Computed values

Within r2SCAN+rVV10, Ge$_5$Te$_{89}$Se$_6$ glass (remark: a learned potential made the glass; this method failed its lab check; its conductivities tend to be low) is found to have a κ$_{AF}$(600 K) of 0.140 W/m-K.

Within r2SCAN+rVV10, As$_{39}$Te$_{13}$Se$_{48}$ glass (remark: a learned potential made the glass; this method failed its lab check; its conductivities tend to be low) is found to have a κ$_{AF}$(600 K) of 0.143 W/m-K.

Within r2SCAN+rVV10, Ge$_8$As$_{28}$Se$_{59}$S$_5$ glass (remark: a learned potential made the glass; this method failed its lab check; its conductivities tend to be low) is found to have a κ$_{AF}$(600 K) of 0.147 W/m-K.

Within r2SCAN+rVV10, (Y$_2$O$_3$)$_{0.333}$(SiO$_2$)$_{0.387}$(ZrO$_2$)$_{0.28}$ glass (remark: a learned potential made the glass; this method failed its lab check; its conductivities tend to be low) is found to have a κ$_{AF}$(600 K) of 0.930 W/m-K.